Computed values

Dy₂O₆S (C2/c, monoclinic) | r2SCAN+rVV10 | calculated density: 7.23 g/cm3 | energy above the convex hull of competing phases: -86 meV per atom
Sc2SiO5 (P21/c) | DFT (r2SCAN) | calculated density: 3.71 g/cm3 | energy above the convex hull of competing phases: 28 meV per atom | E_coh: 6.91 eV/atom; vs lab value: Sc2SiO5 (C2/c): density 3.49 g/cm³
RuTa₈ (R-3, rhombohedral) | r2SCAN+rVV10 | calculated density: 16.52 g/cm3 | energy above the convex hull of competing phases: 18 meV per atom | E_coh: 8.29 eV/atom | N(EF): 0.95 per eV per atom
InAu₄Li (C2/m, monoclinic) | DFT (r2SCAN) | calculated density: 14.37 g/cm3 | energy above the convex hull of competing phases: 25 meV per atom | N(EF): 0.28 per eV per atom
NbSbO5 (Cc) | DFT (r2SCAN) | calculated density: 4.76 g/cm3 | energy above the convex hull of competing phases: 170 meV per atom | E_coh: 5.32 eV/atom
RuAlSrO₅ (C2/c, monoclinic) | DFT (r2SCAN) | calculated density: 4.86 g/cm3 | energy above the convex hull of competing phases: 32 meV per atom | E_coh: 5.61 eV/atom
rock-salt LaSe (Fm-3m) | DFT (r2SCAN) | calculated density: 6.36 g/cm3 | energy above the convex hull of competing phases: -114 meV per atom | E_coh: 5.49 eV/atom | N(EF): 0.64 per eV per atom; vs lab value: cohesive energy 1062 kJ/mol, or 5.503 eV per atom (extrapolated to 0 K from high temperature, Knudsen effusion mass spectrometry)
HgCd3Se4 (P-43m) | r2SCAN+rVV10 | calculated density: 6.21 g/cm3 | energy above the convex hull of competing phases: 9 meV per atom | E_coh: 2.54 eV/atom
RaCu2O2 (I41/amd) | DFT (r2SCAN) | calculated density: 7.32 g/cm3 | energy above the convex hull of competing phases: -19 meV per atom | E_coh: 4.41 eV/atom
FeCs₃Br₅ (I4/mcm, tetragonal) | DFT (r2SCAN) | calculated density: 3.96 g/cm3 | energy above the convex hull of competing phases: -3 meV per atom | E_coh: 3.13 eV/atom
Nb₂ZrC₃ (Immm, orthorhombic) | DFT (r2SCAN) | calculated density: 7.35 g/cm3 | energy above the convex hull of competing phases: 16 meV per atom | E_coh: 7.67 eV/atom | N(EF): 0.31 per eV per atom
WC-type MoC | r2SCAN+rVV10 | calculated density: 8.71 g/cm3 | energy above the convex hull of competing phases: -79 meV per atom | E_coh: 7.04 eV/atom | N(EF): 0.19 per eV per atom; vs lab value: density 8.65 g/cm³ (γ, hexagonal)
ordered ZrSn₀.₂₅Si₀.₇₅ (P2₁/m, monoclinic) | DFT (r2SCAN) | calculated density: 6.20 g/cm3 | energy above the convex hull of competing phases: 81 meV per atom | E_coh: 5.82 eV/atom | N(EF): 0.24 per eV per atom
Rb₂SeCl₆ (Fm-3m, cubic) | DFT (r2SCAN) | calculated density: 3.00 g/cm3 | energy above the convex hull of competing phases: -90 meV per atom | E_coh: 2.64 eV/atom; vs lab value: density 3.07 g/cm³ (cubic I1_1)
CdAu₅Sr (I-4m2, tetragonal), non-spin-polarized | DFT (r2SCAN) | calculated density: 13.63 g/cm3 | E_coh: 3.32 eV/atom | N(EF): 0.326 per eV per atom
InBa₃N (C2/m, monoclinic) | DFT (r2SCAN) | calculated density: 4.95 g/cm3 | energy above the convex hull of competing phases: -11 meV per atom | E_coh: 3.26 eV/atom | N(EF): 0.42 per eV per atom
Ga₅Rh (I4/mcm, tetragonal) | DFT (r2SCAN) | calculated density: 7.49 g/cm3 | energy above the convex hull of competing phases: 1 meV per atom | E_coh: 3.59 eV/atom | N(EF): 0.37 per eV per atom
ordered In₀.₅Al₀.₅Se (I4/mcm, tetragonal) | HSEsol | calculated density: 5.02 g/cm3 | energy above the convex hull of competing phases: 43 meV per atom
Fe₂Ba₂As₄O₁₁ (I4/mcm, tetragonal) | r2SCAN+U | calculated density: 4.67 g/cm3 | energy above the convex hull of competing phases: -21 meV per atom
AlHf₃C₂ MAX phase (P6₃/mmc, hexagonal) | r2SCAN+rVV10 | calculated density: 10.72 g/cm3 | energy above the convex hull of competing phases: 1 meV per atom | E_coh: 7.46 eV/atom | N(EF): 0.22 per eV per atom; vs lab value: density 10.65 g/cm³ (theoretical density from lattice parameters)
Cu₂La₃ (I4/mmm, tetragonal) | DFT (r2SCAN) | calculated density: 6.67 g/cm3 | energy above the convex hull of competing phases: 43 meV per atom | E_coh: 4.01 eV/atom | N(EF): 0.89 per eV per atom
SrB₂O₄ (Pbcn, orthorhombic) | DFT (r2SCAN) | calculated density: 3.34 g/cm3 | energy above the convex hull of competing phases: 7 meV per atom | E_coh: 6.56 eV/atom
ZnLa₂As₄ (I-4m2, tetragonal) | DFT (r2SCAN) | calculated density: 6.38 g/cm3 | energy above the convex hull of competing phases: 66 meV per atom | E_coh: 4.05 eV/atom | N(EF): 0.30 per eV per atom
Sn₄InAg₃Ba₂ (P-4m2, tetragonal) | DFT (r2SCAN) | calculated density: 7.05 g/cm3 | energy above the convex hull of competing phases: 4 meV per atom | E_coh: 3.24 eV/atom | N(EF): 0.33 per eV per atom
Zn₃Mo (Pm-3m, cubic) | DFT (r2SCAN) | calculated density: 8.65 g/cm3 | energy above the convex hull of competing phases: -42 meV per atom | E_coh: 2.58 eV/atom | N(EF): 0.21 per eV per atom
Cr₃Zn₃O₈ (R-3m, rhombohedral) | r2SCAN+U | calculated density: 5.50 g/cm3 | energy above the convex hull of competing phases: 28 meV per atom | N(EF): 0.28 per eV per atom
BeMgTe₂ (Pna2₁, orthorhombic) | DFT (r2SCAN) | calculated density: 4.31 g/cm3 | energy above the convex hull of competing phases: 37 meV per atom | E_coh: 3.24 eV/atom
Hf5Si3 (P63/mcm) | DFT (PBEsol) | calculated density: 11.26 g/cm3 | energy above the convex hull of competing phases: 34 meV per atom | N(EF): 0.38 per eV per atom; vs lab value: density 10.83 g/cm³ (Mn5Si3 type)
Ba₂As (R-3m, rhombohedral) | r2SCAN+rVV10 | calculated density: 3.84 g/cm3 | energy above the convex hull of competing phases: 60 meV per atom | E_coh: 3.59 eV/atom | N(EF): 0.259 per eV per atom
Tb3MgHg2 (Cmmm) | DFT (r2SCAN) | calculated density: 9.67 g/cm3 | energy above the convex hull of competing phases: 35 meV per atom | N(EF): 0.72 per eV per atom
Sr3Rh2O7 (Ccce) | DFT (r2SCAN) | calculated density: 6.15 g/cm3 | energy above the convex hull of competing phases: 10 meV per atom | E_coh: 5.07 eV/atom | N(EF): 0.37 per eV per atom
Y3Te4 (C2/m) | r2SCAN+rVV10 | calculated density: 5.67 g/cm3 | energy above the convex hull of competing phases: 45 meV per atom | E_coh: 4.93 eV/atom | N(EF): 0.24 per eV per atom